- Ti₂Ga₅ (space group P4/mbm), (101) face: DFT-r2SCAN surface energy 1.53 J/m2
- Fe₄Ir (space group I4/m), (110) face: DFT-r2SCAN surface energy 2.66 J/m2
- Hf₃Ni₃Zn₂ (space group P6₃/mcm): DFT-r2SCAN density 11.49 g/cm³, energy above competing phases 28 meV/atom, cohesive energy 4.95 eV/atom, states at Fermi level 0.74 per eV per atom
- Ag2InGaSeS3 (space group P1): a search for surface states (r2SCAN) (remark: may differ on a face or cut of like energy) calculated reach of empty surface states into the gap 0.00 eV, calculated reach of filled surface states into the gap 0.00 eV, calculated part of the gap that surface states fill 0.00 eV